harmonic transition-state theory on RPBE//rev-vdW-DF2 predicts that the reaction chd* → cyclo[CH2CHCHCHCHCH]* + H* on Ru(10-11) (chd: 1,3-cyclohexadiene) has a log10 of the site-normalized backward rate constant in s⁻¹ at unit coverages, 300 °C of 6.0 and a log10 of the reactive sticking coefficient at 300 °C of 0.0. HSE06 on r²SCAN geometries gives an O atom (bonded to 3 In and 1 Zn; 2.99 Å from the defect) at an O vacancy holding two H (charge 0; as two H on metals; the missing O was bonded to 2 In, 1 Ga and 1 Zn; nearest metals Ga at 2.0 Å, In at 2.4 Å, Zn at 2.4 Å, In at 2.5 Å and In at 3.2 Å) in a-In–Ga–Zn–O with cation ratio In:Ga:Zn = 4:1:1 (remark: such values missed their lab check; a learned potential made the glass) a nuclear quadrupole coupling constant C_Q of ¹⁷O of -2.21 MHz. rev-vdW-DF2 predicts that MeCpH adsorbed on Rh(211) (MeCpH: 1-methylcyclopentadiene) (remark: this method missed its lab check on binding energies) has a ΔG_ads (harmonic approximation, 200 °C, 10 Pa) of -1.48 eV, a ΔG_ads (harmonic approximation, 300 °C, 10 Pa) of -1.19 eV and a ΔG_ads (harmonic approximation, 400 °C, 10 Pa) of -0.90 eV. HSE06 on r²SCAN geometries predicts that 3C-SiC (F-43m) with Ga on 1.56% of the Si sites (7.6×10²⁰ cm⁻³) (periodic array of neutral dopants, at the undoped r2SCAN lattice, no spin-orbit coupling) (remark: not checked against measurements) has a calculated undoped host band gap of 2.223 eV.